Calculated properties

compound; symmetry; system; theory; result
wurtzite indium(III) antimonide; -; (112̄0) slab, 4.6 Å thick film; PBEsol; surface energy σ 0.4 J/m^2
IrCoAl₂; -; slab model of the (110) surface, t ≈ 8 Å, outermost Al atoms replaced with Ti; PBE; work function 4.7 eV
Hf₂ZrCN₂; P3̄m1, #164; neutral Zr monovacancy (V_{Zr}), 24-atom cell, μi = μi(pure element); MACE-MPA-0 (machine-learned potential); formation energy 3.1 eV
In2GaSe3; Cm; -; PBE+D3(BJ); mean interlayer spacing ⟨d⟩ 8.201 Å
t-tellurium; -; (0001) slab, 7.9 Å thick film; LDA; surface energy σ 0.8 J/m^2
Ti2CN; Pmmn; (100) surface, 9.0 Å film; LDA; work function 4.0 eV
SnSb2Te4; -; sheet; SCAN; VBM depth below vacuum 4.9 eV
In₂Al₂AsSb₃; Pm, #6; neutral Sb monovacancy (V_{Sb}) (site 3 of 6), 32-atom cell, μi = μi(pure element); r2SCAN; formation energy 3.1 eV